gaseous TiH(CH3CH(CH3)O)3 was studied in ωB97X-D3(BJ), where its electric dipole moment equals 3.46 D.